PBE predicts that AlIn2P2As (P3m1, trigonal) (at 2 gigapascals) (remark: doubtful) has a static relative permittivity of 13. PBEsol predicts that AlInPAs (Pmm2, orthorhombic) (-3% (001) biaxial strain) (remark: doubtful) has a static relative permittivity of 13. PBE predicts that InAl2P3 (P3m1) (at 6 GPa) has a static relative permittivity of 11. In the lab, unstrained ZnTe (F-43m) shows a static permittivity of 10. PBE gives ZnTe (uniaxial [001] strain of -1.6%) (remark: doubtful) a static relative permittivity of 12. Experimentally, unstrained HfO2 (phase not stated) has a static permittivity of 25 (298 K). PBE+D3(BJ) predicts that HfO2 (P-3m1) (+3.6% shear strain between [11-20] and [0001]) has a static relative permittivity of 18. r²SCAN+D3(BJ)-ATM gives TaK3O8 (I-42m, tetragonal) (-1.5% (001) biaxial strain) a static relative permittivity of 10. PBE+D3(BJ) predicts that HgSrPBr (Pmm2, orthorhombic) (uniaxial [010] strain of -1%) (remark: doubtful) has a static relative permittivity of 13. PBE+D3(BJ) gives ordered CaBr0.5I1.5 (P3m1, trigonal) (same cell size and shape as Pb2BrI3) a static relative permittivity of 6. PBE gives ordered Sn0.75Si0.25O2 (R-3, rhombohedral) (remark: doubtful) a static relative permittivity of 28. PBE predicts that ordered AlP0.5As0.5 (Pm, monoclinic) (uniaxial ε_[010] = +1.6%, ε⊥ = 0) has a static relative permittivity of 11. PBEsol predicts that Na3SbS4 (I-43m) (+4.5% shear strain between [001] and [110]) has a static relative permittivity of 13. PBEsol gives Al3AsSb2 (Imm2) (remark: doubtful) a static relative permittivity of 13. PW91 predicts that ordered Na0.75Li0.25I (P-43m, cubic) has a static relative permittivity of 5. In experiments on SiO2 (quartz, P3121) at ambient pressure, the static permittivity is 4.6 (298 K, at 1 MHz). r2SCAN predicts that alpha-quartz SiO2 (at 6 gigapascals) has a static relative permittivity of 5. r2SCAN predicts that BaZnOS (Cmcm) has a static relative permittivity of 15. In the lab, unstrained CdS (P63mc) shows a static permittivity of 9.5 (single crystal, surface-wave substrate). PBEsol predicts that wurtzite CdS (uniaxial [11-20] strain of +2%) (remark: doubtful) has a static relative permittivity of 10.